Simulation summary

* SnAl2Se (I-42d, tetragonal): PET-OMAD-S+D3(BJ) (machine-learned potential) E_form -0.1 eV per atom
* In3Al2P4Sb (R3m): mBEEF (remark: doubtful: it includes the strain energy of another functional's geometry) E_form -0.4 eV per atom
* Pb2OF2 (P42/nmc): r2SCAN E_form -2.1 eV per atom
* BiZrSc (P4/nmm, tetragonal): SCAN+rVV10 (remark: doubtful: it includes the strain energy of another functional's geometry) E_form -0.6 eV per atom